{"compound": "rhombohedral InGaZnO4 (R3m) with Y substituting for 11.1% of the Zn (1.4×10²¹ dopants per cm³)", "system": "ordered uncharged dopants in a crystal with separate gallium and zinc layers, r2SCAN-optimized lattice of the undoped material, spin-orbit effects ignored", "method": "r2SCAN", "remark": "the same calculation in HSE06 missed its lab check", "Fermi level position with respect to the valence band edge (EF − Ev) [eV]": 3.246, "increase in the optical gap ΔEg,opt [eV]": 1.510, "electron optical mass [m_e]": 0.469, "plasma energy Ep without background dielectric screening [eV]": 2.00}
{"compound": "amorphous In-Ga-Zn oxide (In:Ga:Zn = 1:1:4)", "system": "O atom (bonded to 4 Zn; 2.49 Å from the defect) at an O vacancy with one H 2.1 Å away (charge -1; as H on metal; the missing O was bonded to 1 Ga and 2 Zn; the metals nearest to the vacant site are Ga at 1.5 Å, Zn at 1.6 Å, Zn at 1.9 Å, Ga at 3.3 Å and Zn at 3.4 Å)", "method": "r2SCAN", "remark": "not checked against measurements; a learned potential made the glass; it may ionize in a larger cell; metals trap two of the electrons, and in HSE06 such forms are almost never as stable as charge +1; without the cell's charged background, about 0.2 eV higher per unit of positive charge; with the core hole its sign may differ", "initial-state chemical shift of the O 1s binding energy from its mean in the defect-free film [eV]": -0.52, "initial-state contribution to the O 1s binding energy shift, referenced to the same atom with no defect present [eV]": -0.16}
{"compound": "gas-phase dissociative ionization e⁻ + SiCl3(StBu) → SiCl2(StBu)⁺ + Cl + 2 e⁻", "method": "CCSD(T)//ωB97X-D3(BJ)", "remark": "not checked against measurements", "minimum energy thermochemically required for the reaction at 0 K [eV]": 11.45}
{"compound": "NH2/NH-terminated β-Si3N4(10-10) (4.5 NH2/nm², 4.5 NH/nm²)", "system": "etch step (*N)3Si(OH) + H2O(g) → (*N)2Si(OH)2 + *NH (H2O breaking the Si-N back bond, with a neighbouring group of the surface as the proton's relay), in-plane cell area of 1.32 nm²", "method": "HSE06-D3(BJ)//r²SCAN+rVV10", "remark": "r2SCAN+rVV10 missed its lab check on barriers", "forward barrier from the adsorbed state [eV]": 2.94, "transition-state energy minus the sum of the isolated reactant energies [eV]": 2.34, "Ea,rev [eV]": 2.49}
{"compound": "Cu", "space_group": "Fm-3m", "system": "suspended (111)-oriented film, 3.1 nm in thickness,, 15-atomic-layer slab, ordered O adsorption on the top side at a coverage of 9 × 10¹⁴ atoms/cm²", "method": "r2SCAN", "remark": "magnetic here, unlike the bulk, perhaps spuriously; functionals differ widely on its moments", "maximum atomic magnetic moment [μB]": 0.30, "min. on-site moment μ_min (negative if antiparallel to μ_max) [μB]": 0.00, "signed sum of atomic magnetic moments in the 31-atom cell [μB]": 0.54}
{"compound": "baddeleyite (ZrO2)", "system": "complex of gallium at the zirconium position and carbon at the oxygen position, charge 0, spin 1/2, on the O site with 3 Zr at a mean 2.09 Å, about C1 symmetry, nucleus: C with 1 O at 1.43 Å, 1 Ga at 1.92 Å and 2 Zr at 2.21 to 2.76 Å, part of the defect and with the most spin", "method": "r²SCAN on HSE06 geometries", "remark": "this charge is never the stable one", "N↑ − N↓ in the atom's Voronoi cell [electrons]": 0.722}
{"compound": "aqueous cleavage of the Si-B bond of SiF3-BH3⁻ (a cluster model of boron-doped silicon) by F⁻", "system": "3 added explicit waters, c(etchant) = 1 mol/L, along the associative path", "method": "LC-ωPBE-D3(BJ)/SMD//B3LYP-D4", "remark": "this method missed its lab check; continuum solvation is poor at so high a charge", "ΔGRC relative to isolated reactants (T = 25 °C) [kJ mol⁻¹]": 46.9, "free energy of TS1 (Si–O formation with H transfer) relative to the isolated reactants at 25 °C [kJ mol⁻¹]": 100.5, "Gibbs free energy of the first intermediate (adduct) relative to the separated reactants at 25 °C [kJ mol⁻¹]": 92.8, "TS2 free energy referenced to the free reactants (H-transfer step, T = 25 °C) [kJ mol⁻¹]": 136.7, "Gibbs free energy change from the separated reactants to the second intermediate, an adduct, at 25 °C [kJ mol⁻¹]": 22.1, "Gibbs energy of the third transition state relative to the separated reactants (Si-F forms and Si-B breaks, 25 °C) [kJ/mol]": 76.7}
{"compound": "monoclinic HfO2", "space_group": "P2_1/c", "system": "complex of tungsten at the hafnium position and tin at the hafnium position, charge -2, spin 1, about C1 symmetry, nucleus: Hf with 7 O at 2.04 to 2.24 Å, 3.39 Å from the atom with the most spin", "method": "PBEsol on HSE06 geometries", "remark": "hardly checked against measurements for such a metal; the isotropic part lacks core polarization", "¹⁷⁷Hf Fermi contact hyperfine interaction [MHz]": 10.7, "axial part (A∥ − A_iso)/2 of the ¹⁷⁷Hf hyperfine tensor [MHz]": 0.28}
{"compound": "alpha-GaN", "system": "complex of a nitrogen interstitial and scandium at the gallium position, Cs geometry, charge q = +2", "method": "HSE06 at r²SCAN's lattice", "nitrogen–nitrogen bond distance in the defect centre [Å]": 1.167}
{"compound": "monoclinic (P21/c) ZrO2 with Ge on 6.25% of the cation sites and Sn on 6.25% of the cation sites", "system": "stress-free, one quasi-random Zr28Ge2Sn2O64 cell", "method": "HSE06", "remark": "not checked against measurements", "calculated band gap Eg (counting any defect levels) [eV]": 5.26}
{"compound": "clean Ge(100)-p(2×2) surface with asymmetric dimers", "system": "C atom (in C8H13Pt; bonded to H, 2 C and Pt; one of 4 alike) of reacted Pt(MeCp)Me3 (split into C8H13Pt (on Ge) and CH3 (on Ge)), coverage 0.78 × 10¹⁴ cm⁻²", "method": "PBEsol ΔSCF on r²SCAN+rVV10 geometries", "remark": "not checked against measurements; other products may be lower", "core-level C 1s binding-energy shift (relative to C bonded to H, 2 C and Pt in gaseous Pt(MeCp)Me3, a mean over 4 such atoms) [eV]": -0.82}
{"compound": "a-Al2O3 surface, no adsorbates", "system": "ligand transfer O* + CF4 → O-CF3* + F*, which hands F to a top Al atom (originally bonded to 3 O), cell area 1.11 nm²", "method": "rev-vdW-DF2//r²SCAN+rVV10", "remark": "not checked against measurements; one patch of a glass that a learned potential made", "adsorption energy E_ads prior to reaction, with negative values for exothermic adsorption [eV]": -0.21, "energy change from the separated reactants to the product [eV]": -2.26}
{"compound": "Si2CN4", "space_group": "Aea2", "system": "Pd on Si's site", "method": "G0W0 from r²SCAN + r²SCAN relaxation energies", "remark": "less sure for a partly filled d or f shell; a charge may not be stable; an unsure finite-size correction; the carriers may be the host's own; the host's gap may be too narrow; not converged with the cell's size; not checked against measurements", "trap level Et − Ev (4-/3-) [eV]": 6.45}
{"compound": "clean Mo(110)", "system": "band of the symmetric Mo-C stretch of CH2 bonded to two Mo and O (mixed with the skeletal bend at O bonded to C and two Mo; skeletal bend at Mo bonded to C and 10 Mo; one mode per cell) at the reacting site after the step OMe* → H2C=O* + H* (earlier: OMe is adsorbed alone), simulation cell of 1.1 nm²", "method": "rev-vdW-DF2", "remark": "the product may have lower forms", "d_avg of the bonds involved in the stretching mode [Å]": 2.295}
{"compound": "non-crystalline In–Ga–Zn oxide with [In]:[Ga]:[Zn] = 1:1:2", "system": "Ga atom (with a share of the trapped electrons; neighbours O at 1.92, 1.94 and 1.95 Å; nearest metal Zn at 2.51 Å; 1.69 Å from the defect) at an O vacancy holding one H (charge -1; as H on metal; the missing O was bonded to 1 Ga and 2 Zn; nearest metals Zn at 1.6 Å, Ga at 1.7 Å, Zn at 2.1 Å, Zn at 3.2 Å and Ga at 3.3 Å)", "method": "HSE06 on r²SCAN geometries", "remark": "such values missed their lab check; a learned potential made the glass; it may ionize in a larger cell; metals trap two of the electrons, and in HSE06 such forms are almost never as stable as charge +1", "⁷¹Ga C_Q [MHz]": -28.0, "ηQ": 0.19}
{"compound": "clean Al(111)", "system": "ordered monolayer of the sulfonic acid C8H18O3S (R-SO3H → RSO3* + ½ H2, R = octyl), surface density 4.84 molecules per nm², 1 in each cell", "method": "BEEF-vdW on rev-vdW-DF2 geometries", "remark": "not checked against measurements", "surface work function prior to functionalisation [eV]": 4.32}